r2SCAN+rVV10 predicts that C6H8O3 (space group P21/c) has a 2p-projected electron count per C site in the occupied bands of 2.6, a centre of gravity of the occupied C 2p states with respect to the top of the valence band of -4.48 eV, a 1s-projected electron count per H site in the occupied bands of 0.6, a centre of gravity of the occupied H 1s states with respect to the top of the valence band of -4.74 eV, a 2p-projected electron count per O site in the occupied bands of 4.6 and a centre of gravity of the occupied O 2p states with respect to the top of the valence band of -3.56 eV.

r2SCAN+U predicts that BaMoO3 (space group C2221) has a 5p-projected electron count per Ba site in the occupied bands of 5.9, a centre of gravity of the occupied Ba 5p states with respect to the top of the valence band of -12.41 eV, a 4d-projected electron count per Mo site in the occupied bands of 3.8, a centre of gravity of the occupied Mo 4d states with respect to the top of the valence band of -4.04 eV, a 2p-projected electron count per O site in the occupied bands of 5.0 and a centre of gravity of the occupied O 2p states with respect to the top of the valence band of -3.82 eV.

r²SCAN gives Rb3P6N11 (space group P4132) a 4p-projected electron count per Rb site in the occupied bands of 6.0, a centre of gravity of the occupied Rb 4p states with respect to the top of the valence band of -9.89 eV, a 3p-projected electron count per P site in the occupied bands of 1.5, a centre of gravity of the occupied P 3p states with respect to the top of the valence band of -6.80 eV, a 2p-projected electron count per N site in the occupied bands of 4.4 and a centre of gravity of the occupied N 2p states with respect to the top of the valence band of -3.43 eV.

r²SCAN gives LaTiVO6 (space group P3) a 3d-projected electron count per V site in the occupied bands of 2.8, a centre of gravity of the occupied V 3d states with respect to the top of the valence band of -3.40 eV, a 2p-projected electron count per O site in the occupied bands of 4.8 and a centre of gravity of the occupied O 2p states with respect to the top of the valence band of -1.97 eV.

r²SCAN gives Co2Pd9Cu (space group P4/mmm) a 3d-projected electron count per Co site in the occupied bands of 7.5, a cobalt 3d band centre (filled states only, Fermi level at zero) of -2.87 eV, a 4d-projected electron count per Pd site in the occupied bands of 9.3, a palladium 4d band centre (filled states only, Fermi level at zero) of -2.80 eV, a 3d-projected electron count per Cu site in the occupied bands of 9.8 and a copper 3d band centre (filled states only, Fermi level at zero) of -2.05 eV.

r²SCAN predicts that YBiRuO6 (space group P-31c) has a 4d-projected electron count per Ru site in the occupied bands of 5.5, a ruthenium 4d band centre (filled states only, Fermi level at zero) of -4.53 eV, a 2p-projected electron count per O site in the occupied bands of 4.9 and an oxygen 2p band centre (filled states only, Fermi level at zero) of -3.01 eV.

r²SCAN gives ZrMn (space group Fd-3m) a 4d-projected electron count per Zr site in the occupied bands of 3.1, a zirconium 4d band centre (filled states only, Fermi level at zero) of -1.53 eV, a 3d-projected electron count per Mn site in the occupied bands of 5.6 and a manganese 3d band centre (filled states only, Fermi level at zero) of -2.87 eV.

r2SCAN+rVV10 gives InTi4Te8 (space group R-3m) a 5s-projected electron count per In site in the occupied bands of 1.6, an indium 5s band centre (filled states only, Fermi level at zero) of -4.39 eV, a 5p-projected electron count per In site in the occupied bands of 1.4, a 3d-projected electron count per Ti site in the occupied bands of 2.8, a titanium 3d band centre (filled states only, Fermi level at zero) of -2.37 eV and a 5s-projected electron count per Te site in the occupied bands of 1.8.

r²SCAN predicts that IrInGa (space group P-62m) has a 5d-projected electron count per Ir site in the occupied bands of 8.2, an iridium 5d band centre (filled states only, Fermi level at zero) of -2.79 eV, a 5s-projected electron count per In site in the occupied bands of 1.0, an indium 5s band centre (filled states only, Fermi level at zero) of -6.14 eV, a 5p-projected electron count per In site in the occupied bands of 1.9 and an indium 5p band centre (filled states only, Fermi level at zero) of -4.29 eV.

r²SCAN predicts that Ni2IrTe4 (space group C2/m) has a 5p-projected electron count per Te site in the occupied bands of 4.2 and a tellurium 5p band centre (filled states only, Fermi level at zero) of -4.24 eV.

r²SCAN gives Y4Co3Al16 (space group P4/mmm) a 4d-projected electron count per Y site in the occupied bands of 2.6, an yttrium 4d band centre (filled states only, Fermi level at zero) of -2.53 eV, a 3d-projected electron count per Co site in the occupied bands of 8.1, a cobalt 3d band centre (filled states only, Fermi level at zero) of -1.81 eV, a 3p-projected electron count per Al site in the occupied bands of 2.1 and an aluminum 3p band centre (filled states only, Fermi level at zero) of -3.26 eV.

r²SCAN gives LuOs2 (space group P63/mmc) a 5d-projected electron count per Lu site in the occupied bands of 2.2, a lutetium 5d band centre (filled states only, Fermi level at zero) of -2.89 eV, a 4f-projected electron count per Lu site in the occupied bands of 14, a lutetium 4f band centre (filled states only, Fermi level at zero) of -4.35 eV, a 5d-projected electron count per Os site in the occupied bands of 6.9 and an osmium 5d band centre (filled states only, Fermi level at zero) of -3.20 eV.

r2SCAN+rVV10 gives C10H12O4 (space group P21) a 2p-projected electron count per C site in the occupied bands of 2.7, a centre of gravity of the occupied C 2p states with respect to the top of the valence band of -4.14 eV, a 1s-projected electron count per H site in the occupied bands of 0.7, a centre of gravity of the occupied H 1s states with respect to the top of the valence band of -4.24 eV, a 2p-projected electron count per O site in the occupied bands of 4.5 and a centre of gravity of the occupied O 2p states with respect to the top of the valence band of -3.11 eV.

r²SCAN gives Ti4Fe7Ge6 (space group Im-3m) a 4p-projected electron count per Ge site in the occupied bands of 3.2 and a germanium 4p band centre (filled states only, Fermi level at zero) of -3.77 eV.

r2SCAN+rVV10 predicts that C12H18N2O2 (space group C2/c) has a 2p-projected electron count per C site in the occupied bands of 2.8, a centre of gravity of the occupied C 2p states with respect to the top of the valence band of -5.65 eV, a 1s-projected electron count per H site in the occupied bands of 0.6, a centre of gravity of the occupied H 1s states with respect to the top of the valence band of -6.00 eV, a 2p-projected electron count per O site in the occupied bands of 4.7 and a centre of gravity of the occupied O 2p states with respect to the top of the valence band of -4.98 eV.

r²SCAN predicts that MgAl2TeO6 (space group C2/c) has a 3p-projected electron count per Al site in the occupied bands of 0.7, a centre of gravity of the occupied Al 3p states with respect to the top of the valence band of -3.99 eV, a 5s-projected electron count per Te site in the occupied bands of 1.5, a centre of gravity of the occupied Te 5s states with respect to the top of the valence band of -8.37 eV, a 5p-projected electron count per Te site in the occupied bands of 1.8 and a centre of gravity of the occupied Te 5p states with respect to the top of the valence band of -5.03 eV.

r²SCAN gives CeTcPH (space group P4/nmm) a 5d-projected electron count per Ce site in the occupied bands of 2.1, a cerium 5d band centre (filled states only, Fermi level at zero) of -3.21 eV, a 4f-projected electron count per Ce site in the occupied bands of 1.2, a cerium 4f band centre (filled states only, Fermi level at zero) of -0.55 eV, a 4d-projected electron count per Tc site in the occupied bands of 6.3 and a technetium 4d band centre (filled states only, Fermi level at zero) of -2.53 eV.

r²SCAN gives Sc2PtAlS (space group P4/nmm) a 3p-projected electron count per S site in the occupied bands of 4.8 and a sulfur 3p band centre (filled states only, Fermi level at zero) of -5.26 eV.

r²SCAN predicts that Ca2Ni6As5 (space group I4/mmm) has a 3d-projected electron count per Ni site in the occupied bands of 8.9, a nickel 3d band centre (filled states only, Fermi level at zero) of -2.05 eV, a 4s-projected electron count per As site in the occupied bands of 1.7, an arsenic 4s band centre (filled states only, Fermi level at zero) of -12.22 eV, a 4p-projected electron count per As site in the occupied bands of 4.0 and an arsenic 4p band centre (filled states only, Fermi level at zero) of -4.54 eV.

r²SCAN gives Sc2Ru3Ga3 (space group Pmmm) a 3d-projected electron count per Sc site in the occupied bands of 1.9, a scandium 3d band centre (filled states only, Fermi level at zero) of -2.42 eV, a 4d-projected electron count per Ru site in the occupied bands of 7.5, a ruthenium 4d band centre (filled states only, Fermi level at zero) of -2.12 eV, a 4s-projected electron count per Ga site in the occupied bands of 1.1 and a gallium 4s band centre (filled states only, Fermi level at zero) of -7.07 eV.

r²SCAN gives CaCe2S2F4 (space group I4/mmm) a 5d-projected electron count per Ce site in the occupied bands of 1.2, a centre of gravity of the occupied Ce 5d states with respect to the top of the valence band of -4.35 eV, a 4f-projected electron count per Ce site in the occupied bands of 1.2, a centre of gravity of the occupied Ce 4f states with respect to the top of the valence band of -0.44 eV, a 3p-projected electron count per S site in the occupied bands of 4.6 and a centre of gravity of the occupied S 3p states with respect to the top of the valence band of -3.06 eV.

r2SCAN+U predicts that LiMnGe2O6 (space group C2/c) has a 3d-projected electron count per Mn site in the occupied bands of 4.9, a centre of gravity of the occupied Mn 3d states with respect to the top of the valence band of -3.32 eV, a 4s-projected electron count per Ge site in the occupied bands of 0.5, a centre of gravity of the occupied Ge 4s states with respect to the top of the valence band of -8.20 eV, a 4p-projected electron count per Ge site in the occupied bands of 1.0 and a centre of gravity of the occupied Ge 4p states with respect to the top of the valence band of -5.03 eV.

r²SCAN predicts that La2CuN (space group Cmcm) has a 5d-projected electron count per La site in the occupied bands of 1.9, a lanthanum 5d band centre (filled states only, Fermi level at zero) of -2.13 eV, a 4f-projected electron count per La site in the occupied bands of 0.2, a lanthanum 4f band centre (filled states only, Fermi level at zero) of -2.14 eV, a 3d-projected electron count per Cu site in the occupied bands of 9.7 and a copper 3d band centre (filled states only, Fermi level at zero) of -3.33 eV.

r2SCAN+rVV10 predicts that Ta2VTe6 (space group C2/m) has a 5p-projected electron count per Te site in the occupied bands of 4.3 and a tellurium 5p band centre (filled states only, Fermi level at zero) of -3.03 eV.

r²SCAN gives Zr2MnRu5B2 (space group P4/mbm) a 2p-projected electron count per B site in the occupied bands of 2.5 and a boron 2p band centre (filled states only, Fermi level at zero) of -4.03 eV.

r2SCAN+rVV10 predicts that InZr3Te6 (space group P21/m) has a 5s-projected electron count per In site in the occupied bands of 1.8, an indium 5s band centre (filled states only, Fermi level at zero) of -3.97 eV, a 5p-projected electron count per In site in the occupied bands of 1.2, a 4d-projected electron count per Zr site in the occupied bands of 2.9, a zirconium 4d band centre (filled states only, Fermi level at zero) of -2.85 eV and a 5s-projected electron count per Te site in the occupied bands of 1.8.

r2SCAN+rVV10 gives C12H6N4O2S2 (space group P21/c) a 2p-projected electron count per N site in the occupied bands of 3.3, a centre of gravity of the occupied N 2p states with respect to the top of the valence band of -4.26 eV, a 3p-projected electron count per S site in the occupied bands of 3.7 and a centre of gravity of the occupied S 3p states with respect to the top of the valence band of -3.61 eV.

r²SCAN gives CsBeCrS3 (space group Cmcm) a 5p-projected electron count per Cs site in the occupied bands of 6.0, a centre of gravity of the occupied Cs 5p states with respect to the top of the valence band of -8.08 eV, a 3d-projected electron count per Cr site in the occupied bands of 4.6, a centre of gravity of the occupied Cr 3d states with respect to the top of the valence band of -1.75 eV, a 3p-projected electron count per S site in the occupied bands of 4.8 and a centre of gravity of the occupied S 3p states with respect to the top of the valence band of -2.28 eV.

r2SCAN+rVV10 gives C15H15AsMoO3Si (space group P-1) a 4d-projected electron count per Mo site in the occupied bands of 5.2, a centre of gravity of the occupied Mo 4d states with respect to the top of the valence band of -1.88 eV, a 1s-projected electron count per H site in the occupied bands of 0.6, a centre of gravity of the occupied H 1s states with respect to the top of the valence band of -5.22 eV, a 3p-projected electron count per Si site in the occupied bands of 1.5 and a centre of gravity of the occupied Si 3p states with respect to the top of the valence band of -3.15 eV.

r²SCAN gives Y2NiAu3Al4 (space group P-4m2) a 3p-projected electron count per Al site in the occupied bands of 2.5 and an aluminum 3p band centre (filled states only, Fermi level at zero) of -3.26 eV.

r²SCAN gives SmRu4Sn6 (space group I-42m) a 5p-projected electron count per Sn site in the occupied bands of 2.5 and a tin 5p band centre (filled states only, Fermi level at zero) of -2.76 eV.

r²SCAN predicts that Sc3NiAl2 (space group P4/mmm) has a 3d-projected electron count per Sc site in the occupied bands of 2.0, a scandium 3d band centre (filled states only, Fermi level at zero) of -1.97 eV, a 3d-projected electron count per Ni site in the occupied bands of 8.8, a nickel 3d band centre (filled states only, Fermi level at zero) of -2.14 eV, a 3p-projected electron count per Al site in the occupied bands of 2.5 and an aluminum 3p band centre (filled states only, Fermi level at zero) of -2.61 eV.